Simulation summary

gaseous RuClBr (name: bromochlororuthenium) was studied in binary-encounter-Bethe (BEB) theory on Hartree-Fock orbitals with an ωB97M-V threshold (remark: not checked against measurements), where its electron collisional ionisation rate coefficient in a Maxwellian plasma with kT_e = 2 eV equals 2.7e-16 m³/s.